| Crystal | System | Functional | Shortest Fe-Mo distance from the solute [Å] | Bader charge of the Fe solute [e] | Hirshfeld magnetic moment of the Fe solute [μB] | Voronoi volume of the Fe solute [Å³] |
|---|---|---|---|---|---|---|
| Fe at the Σ19 (116)[1-10] symmetric tilt grain boundary in bcc Mo | most stable site, one solute atom per 0.61 nm² | r2SCAN meta-GGA | 2.47 | -0.41 | 2.14 | 13.6 |